crystal & case & theory & remark & result \\
\hline
the reaction CH2NH2* → CH2NH* + H* on Al/Cu-terminated θ-CuAl2(101) & - & RPBE//rev-vdW-DF2 & - & barrier height from the adsorbed reactant to the transition state 1.24 eV \\
vapor-phase conversion of In(CH$_{3}$)F$_{2}$ and Al(CH$_{3}$)$_{3}$ into In(CH$_{3}$)$_{2}$F and Al(CH$_{3}$)$_{2}$F by exchange of ligands & - & r²SCAN-D4//ωB97X-D3(BJ) & not checked against measurements & enthalpy change from reactants to products at 298 K -117.4 kJ mol⁻¹ \\
H$_{3}$O⁺-assisted Si–O bond cleavage by H$_{3}$PO$_{4}$ in the low-k organosilicate cluster model Si(CH$_{3}$)(OH)$_{2}$-OSi(OH)$_{3}$ in aqueous solution & explicit solvation by 3 extra waters, 1 molar etchant in preassociated form, associative channel & ωB97M-V/SMD//B3LYP-D4 & this method missed its lab check & electronic energy of the post-reaction complex with respect to the separated reactants -55.9 kJ mol⁻¹ \\
monoclinic zirconium oxide & Al$_{Zr}$-V$_{O}$ associate, charge state +2, total spin 1/2, O site with CN = 3 (avg. O–Zr 2.09 Å), point group ≈ C1 & DD-PBE0 on HSE06 geometries & - & summed spin population Σρ(Al) -0.01 electrons; summed spin population Σρ(O) 1.02 electrons; summed spin population Σρ(Zr) -0.01 electrons \\